DFT results

crystal  symmetry  case  method  remark  result
α-quartz SiO2  P3221  Be migration by the interstitial mechanism, path: the lowest for long-range travel along one line, charge +2  PBEsol  not checked against measurements  migration barrier 0.51 eV; ΔVm (> 0 if the migration barrier rises under compression) -3.8 Å3; biaxial strain sensitivity of the activation energy for migration, (001) plane, tension positive 9 meV/%; minimum strain derivative of the migration barrier over orientations, uniaxial stress along [100] (tensile strain positive) -5 meV/%; maximum strain derivative of the migration barrier over orientations, uniaxial stress along [100] (tensile strain positive) 12 meV/%
amorphous In-Zn oxide (In:Zn = 1:1)  -  O atom (neighbours Zn at 1.95 Å (which has 4 O), Zn at 2.04 Å (4 O), In at 2.21 Å (5 O), In at 2.23 Å (6 O)), defect-free, quenched sample 3, 1 eV broadening, energy scale calibrated to ZnO's measured peak  r2SCAN with half a core hole  such values missed their lab check; a learned potential made the glass  O K-edge XANES onset energy at σ = 0.25 Mb 531.65 eV; center of mass of the O K-edge XAS spectrum between 528 and 548 eV 538.57 eV; O K-edge XAS peak position (1st of 3 peaks) 533.7 eV; O K-edge absorption peak energy (2nd of 3 peaks) 537.3 eV; E_peak (O K-edge absorption, peak 3 of 3) 546.1 eV